Within PBEsol, HfPtAg (I4mm, No. 107) is found to have an elastic stiffness coefficient c13 of 117.6 GPa, an elastic stiffness coefficient c33 of 276.0 GPa, an elastic stiffness coefficient c44 of 76.31 GPa and a Poisson's ratio (Voigt–Reuss–Hill average) of 0.330.
RbKAuP (P21/m, No. 11) was studied in r2SCAN, where its reciprocal of the direction-averaged inverse hole effective mass equals 1.641 m_e.
Within GAM, Ti4SnGeAs2Te4 (I-42m, No. 121) is found to have an electronic density of states near the Fermi level (within about 0.4 eV) of 0.589 states/eV per atom.
Within optB86b-vdW, LaAu4 (I4/mmm, No. 139) (remark: doubtful: it includes the strain energy of another functional's geometry) is found to have a ΔEf of -0.59 eV per atom.
Within PET-MAD-S 1.6 (machine-learned potential), Nb3Mo5 (Fmmm, No. 69) is found to have a Hill shear modulus of 69.66 GPa, a Young's modulus (Voigt–Reuss–Hill average) of 181.9 GPa, a Poisson's ratio (Voigt–Reuss–Hill average) of 0.306, a speed of sound (longitudinal, polycrystalline) of 5.108 km s⁻¹, a shear sound speed (polycrystalline) of 2.703 km s⁻¹ and a Debye temperature from elastic wave velocities of 353.2 K.
Within PBEsol, MgGa2SnO6 (R3, No. 146) is found to have a bulk modulus B of 182 GPa.
Within HSE06, HfTa3C4 (Pm-3m, No. 221) is found to have an electronic density of states near the Fermi level (within about 0.2 eV) of 0.264 states/eV per atom.
Within PBEsol+DMFT, Mn2OSe (I-42d, No. 122) (remark: not the ground state) is found to have a max. long-lived d moment (PM state) of 4.817 μB and a largest instantaneous d-shell magnetic moment of 4.836 μB.
Within r2SCAN, TaNi3Al2 (P4/mmm) is found to have a ρλ along the c-axis of 11.84 10⁻¹⁶ Ω m².
ordered Si1.5Ge0.5C3 (Cm, No. 8) was studied in PBEsol, where its mean atomic volume equals 10.0 Å³ per atom.
InB4N5 (Imm2, No. 44) was studied in PBEsol, where its bulk modulus B equals 304 GPa.
Within HISS, HfIn2Sn (I-4m2, No. 119) is found to have a mean atomic volume of 22.1 Å³ per atom.